HSE06@PBE run on rutile-type ZrO2 (001) surface (P4_2/mnm, tetragonal), 4.9 Å film finished: ionization potential (IP) = 5.9 eV
LDA run on trigonal VSe2 (P-3m1, trigonal), 2D slab, 1 layer finished: net spin moment = 0.0 μB/atom
HSE06@PBE run on hexagonal GaN, phosphorus substitutional on nitrogen (PN), 1 in 18 finished: calculated max. energy gap near EF = 2.674 eV, calculated E_gap (HOMO-LUMO) = 2.674 eV [measured: undoped GaN (2H, P63mc): band gap 3.44 eV (direct)]
PBE run on trigonal AlIn2PAs2 (11-20) surface (P3m1, trigonal), 8.4 Å film finished: electron affinity = 3.9 eV
rev-vdW-DF2 run on monoclinic NiMnP2S6 (C2, monoclinic), neutral manganese-on-phosphorus antisite (MnP), 30-atom cell, from the pure elements finished: formation enthalpy = -0.3 eV
PBE run on rhombohedral LuRbOS (R3m, rhombohedral), neutral lutetium vacancy (VLu), 28-atom cell, from the pure elements (remark: doubtful) finished: formation enthalpy = 7.9 eV
HSE06@PBE run on ZnO (F-43m), (110) surface, 9.7 Å film finished: calculated E_gap = 2.8 eV [measured: bulk ZnO (zinc blende, F-43m): band gap 3.27 eV]
r²SCAN run on MnP-type NiSi (001) surface (Pnma, orthorhombic), 5.6 Å film finished: DOS within ~0.2 eV of EF = 0.639 states/eV per atom
PBEsol run on monoclinic Ni2GeSi (P2_1/m, monoclinic) finished: ΔHf = -0.5 eV per atom
PET-OMat-S (machine-learned potential) run on tetragonal Zn5S2Se2Te (100) surface (I-4m2, tetragonal), 6.1 Å film finished: E_surf = 0.3 J m⁻²
HSE06@PBE run on zinc-blende AlP (110) surface, 9.7 Å film finished: calculated minimum direct band gap = 2.052 eV [measured: bulk AlP (F-43m): smallest direct gap 3.55 eV (300 K)]
r²SCAN run on cubic PdCdLi2 (Fm-3m, cubic), gallium substitutional on palladium (GaPd), 1 in 8 (remark: doubtful: the cell may not be fully relaxed) finished: average distance from the impurity site to the 8 nearest atoms = 2.703 Å
PBE run on MgAu2Al (P63/mmc) (remark: without LO-TO splitting) finished: top zone-centre optical mode = 270 cm^-1
PBE run on tetragonal ZnCu2 (100) surface (I4/mmm, tetragonal), 6.6 Å film finished: DOS within ~0.2 eV of EF = 0.353 states/eV per atom
PBE+D3(BJ) run on TiSnS4 (Cm) finished: volume per atom = 21 Å³/atom
PBE run on TiO, (11-20) thin film, about 8 Å thick finished: DOS within ~0.2 eV of EF = 0.758 states/eV per atom
PBEsol run on MnP-type PtSi, arsenic substitutional on silicon (AsSi), 1 in 16 finished: DOS within ~0.4 eV of EF = 0.265 states/eV per atom
PBE run on rhombohedral Co4GeSi3 (R3, rhombohedral), neutral silicon-on-cobalt antisite (SiCo) (next to 6 Co, 1 Ge and 6 Si), 32-atom cell finished: mean outward NN displacement Δr around the defect = 0.018 Å, displacement d_max of the most displaced host atom = 0.193 Å
rVV10+SOC run on tetragonal Pb2SeS (P4/mmm, tetragonal) finished: Voigt–Reuss–Hill shear modulus = 26.96 GPa, Young's modulus (Voigt–Reuss–Hill average) = 68.77 GPa, mixing enthalpy with respect to Fm-3m PbSe and Fm-3m PbS = 12.43 meV per atom, polycrystalline Poisson's ratio ν (Hill average) = 0.276, longitudinal wave velocity of the polycrystalline aggregate = 3.389 km s⁻¹, polycrystalline transverse sound velocity = 1.886 km s⁻¹
PBEsol run on NbAs (I41md), (100) surface, 3.4 Å film (remark: doubtful: the cells may differ in a second way, such as a distortion that only some of them made, so their differences needn't come from the stated change) finished: E_surf = 2.0 J m⁻²
MACE-MPA-0 (machine-learned potential) run on SiCO4 (C2221) finished: volume per atom = 11 Å³/atom
PBE run on cubic Mg2SiO4 (Fd-3m, cubic), neutral oxygen vacancy (VO), 28-atom cell finished: displacement d_max of the most displaced host atom = 0.082 Å
LDA run on hexagonal NiMnP (P-62m, hexagonal) (remark: doubtful: the average over energy may be far from the value at the Fermi level itself, and can even change the other way) finished: spin polarization around the Fermi energy = -43.27 %
PBE+D3(BJ) run on InGaSe2 (P-3m1), sheet, 1 layer finished: calculated E_gap = 1.6 eV